Computed values

| Crystal | Symmetry | Functional | Density of states N(E) averaged over approximately EF ± 0.2 eV [states/eV per atom] |
|---|---|---|---|
| Ni3AgCu2Sn2 | Pmm2 | DFT (LDA) | 0.582 |
| orthorhombic MoTiSi4 | Amm2 | DFT-PBEsol | 0.614 |